| formula | symmetry | case | theory | remark | result |
|---|---|---|---|---|---|
| Co50Ti50 in amorphous form | - | quenched from the melt, started from a ferromagnetic spin configuration | PBEsol | a learned potential made the glass | rough share of the projected density of states at the Fermi level (on Co) 55 %; rough share of the projected density of states at the Fermi level (on Ti) 45 % |
| Cu | Fm-3m | sulfur atoms randomly occupying copper lattice sites, 5.8 for every 100 atomic sites of the perfect crystal | r2SCAN on PBEsol geometries | - | rough share of the projected density of states at the Fermi level (on Cu) 95 %; rough share of the projected density of states at the Fermi level (on S) 5 % |